| Crystal | Space group | System | Method | Remark | Result |
|---|---|---|---|---|---|
| ZrHfN2 | P3m1 | - | PBEsol | - | volume 11.6 Å³/atom |
| TaCo2Al5 | I4/mmm | at 6 GPa | HSE06 | - | bulk modulus 186 GPa |
| cobalt metastannate | R-3 | uniaxially strained by -3% along [0001] | PET-OMat-S (machine-learned potential) | - | energy relative to the unstrained cell 4.877 meV/atom; uniaxial stress, positive in tension -4.633 GPa |
| Ga₄NP₃ | P3m1 | at 3 gigapascals | GFN1-xTB (tight binding) | - | volume 19.6 Å³/atom |
| Au₄Cu₅Ta | C2/m | - | PBEsol | - | volume 14.4 Å³/atom |
| aluminium niobate | Cmcm | - | BLYP | - | hole mass (harmonic mean over directions) 1.422 m_e |
| LaAg3AuSi2 | Amm2 | - | N12 | doubtful: it includes the strain energy of another functional's geometry | formation energy -0.45 eV/atom |
| Ge5S4Se6 | C2/m | - | HSE06+D3(BJ) | - | calculated band gap 0.62 eV |
| CFN | Pmmn | at 1.5 gigapascals | LAK | - | electron effective mass 0.66 m_e |
| LaSc6GaN8 | C2/m | - | PET-OMAD-S (machine-learned potential) | - | bulk modulus 181 GPa |
| In₅PdY₃ | P-62m | - | MACE-MPA-0 (machine-learned potential) | - | lowest optical phonon at the zone centre (negative if imaginary) 57.53 cm⁻¹ |
| ordered Ta₀.₂Nb₀.₈N | R-3m | at 6 gigapascals | LDA | - | density of states within about 0.2 eV of the Fermi level 0.462 states/eV per atom |
| Fe₆GeZn | P4/mmm | - | HSE06 | doubtful: it relaxed to a cell whose proportions differ from the given one's by over 8% | calculated band gap 0.00 eV |
| Hf₂Se₁₀Sn₃ | P-3m1 | - | M08-SO | - | calculated smallest direct gap 3.435 eV |
| Cd₂MgTe₃ | Imm2 | - | PBEsol | - | density 5.154 g/cm³; mean distance to the nearest neighbour 2.794 Å; lattice constant a 4.587 Å; lattice constant b 13.73 Å; lattice constant c 6.464 Å; mean distance from the Cd site to its 4 nearest neighbours 2.813 Å |
| scheelite-type barium tungsten oxide | - | +2% biaxial strain in (100), no Poisson relaxation | HSE06 | - | calculated smallest direct gap 6.353 eV; energy relative to the unstrained cell 4.507 meV/atom; mean in-plane stress, positive in tension 2.334 GPa |
| C4H10Se | P21 | at 4 GPa | r²SCAN+D3(BJ) | - | lowest optical phonon at the zone centre (negative if imaginary) 47.36 cm⁻¹ |
| BiLa₄S₇ | P-4m2 | at 1 gigapascals | HSE06 | - | density of states within about 0.4 eV of the Fermi level 0.174 states/eV per atom |
| Rh6AgCu | C2/m | - | HSE06 | - | calculated band gap 0.00 eV |
| BeCu₂Te₄Ti | I-4 | - | HSE06 | - | calculated smallest direct gap 1.550 eV |
| Co₂Rh₃ | Cmmm | - | HSE06 | doubtful | volume 13.2 Å³/atom |
| ordered W₀.₇₅Mo₀.₂₅O₃ | I4mm | (110)-plane biaxial strain: +1% | PBEsol | doubtful | electron effective mass 0.23 m_e |
| Nb₂TaW₆ | C2/m | - | PET-OMat-S (machine-learned potential) | - | lowest optical phonon at the zone centre (negative if imaginary) 129.7 cm⁻¹ |
| V3WTi2C6 | P-3m1 | - | PET-OMAD-S (machine-learned potential) | - | shear modulus (Hill average) 160.6 GPa; Young's modulus (Hill average) 402.1 GPa; elastic constant C11 476.0 GPa; elastic constant C12 149.9 GPa; elastic constant C13 183.2 GPa; elastic constant C33 441.6 GPa |